First-principles data

| crystal | symmetry | system | theory | electronic DOS in a window of about ±0.4 eV centered on the Fermi energy [states/eV per atom] |
|---|---|---|---|---|
| orthorhombic InNi2La | Pmma | Pb_In, site fraction 1/8 | AM05 | 0.683 |